Computed values

At the DFT-PBEsol level, Ag (at a pressure of 3 GPa) (remark: doubtful) shows a density of states N(E) averaged over approximately E_F ± 0.2 eV of 0.260 states/eV per atom. According to revPBE, the hafnium tungsten molybdenum carbide HfWMoC3 [P3m1] (remark: doubtful: it includes the strain energy of another functional's geometry) has a formation enthalpy of -0.24 eV/atom. At the DFT-PBE level, GaBAs2 [R3m] shows a theoretical minimum vertical band gap of 0.205 eV. At the PET-OMAD-S (machine-learned potential) level, cubic diamond (C) (+1.6% strain along [001], no Poisson relaxation) shows a strain-induced change in total energy of 4.385 meV atom⁻¹ and a uniaxial stress (tension positive) of 15.37 GPa.